{"formula": "PuB2O6", "sg": "C2", "xc": "r2SCAN+rVV10", "energy separation between the spin-up and spin-down valence band maxima [eV]": 0.57, "opposite-spin conduction band edge above the CBM [eV]": 0.38}
{"formula": "C22H19CuN3O5S", "sg": "P1", "xc": "r2SCAN+rVV10", "energy separation between the spin-up and spin-down valence band maxima [eV]": 0.15, "opposite-spin conduction band edge above the CBM [eV]": 0.31}
{"formula": "NpCe2Na3S6", "sg": "C2/m", "xc": "DFT (r2SCAN)", "energy separation between the spin-up and spin-down valence band maxima [eV]": 2.19, "opposite-spin conduction band edge above the CBM [eV]": 0.33}
{"formula": "La2YbNbO6", "sg": "P21/c", "xc": "DFT (r2SCAN)", "energy separation between the spin-up and spin-down valence band maxima [eV]": 0.24, "opposite-spin conduction band edge above the CBM [eV]": 0.22}
{"formula": "NpHgBaBr6", "sg": "P312", "xc": "r2SCAN+rVV10", "energy separation between the spin-up and spin-down valence band maxima [eV]": 0.09, "opposite-spin conduction band edge above the CBM [eV]": 0.68}
{"formula": "Ra2FePuO6", "sg": "Fm-3m", "xc": "r2SCAN+U", "energy separation between the spin-up and spin-down valence band maxima [eV]": 0.48, "opposite-spin conduction band edge above the CBM [eV]": 0.61}
{"formula": "PuCsP2S7", "sg": "P21/c", "xc": "r2SCAN+rVV10", "energy separation between the spin-up and spin-down valence band maxima [eV]": 1.07, "opposite-spin conduction band edge above the CBM [eV]": 1.03}
{"formula": "Fe2Rb2Br7", "sg": "P1", "xc": "r2SCAN+U+rVV10", "energy separation between the spin-up and spin-down valence band maxima [eV]": 0.52, "opposite-spin conduction band edge above the CBM [eV]": 1.88}
{"formula": "Co2Li4OF7", "sg": "Pc", "xc": "r2SCAN+U", "energy separation between the spin-up and spin-down valence band maxima [eV]": 0.41, "opposite-spin conduction band edge above the CBM [eV]": 2.16}
{"formula": "VTlFr2F6", "sg": "R-3m", "xc": "r2SCAN+U", "energy separation between the spin-up and spin-down valence band maxima [eV]": 2.12, "opposite-spin conduction band edge above the CBM [eV]": 1.19}
{"formula": "ScCuEuSeS2", "sg": "Cmcm", "xc": "DFT (r2SCAN)", "energy separation between the spin-up and spin-down valence band maxima [eV]": 0.94, "opposite-spin conduction band edge above the CBM [eV]": 0.01}
{"formula": "Bi12NiO20", "sg": "C2", "xc": "r2SCAN+U", "energy separation between the spin-up and spin-down valence band maxima [eV]": 0.20, "opposite-spin conduction band edge above the CBM [eV]": 2.66}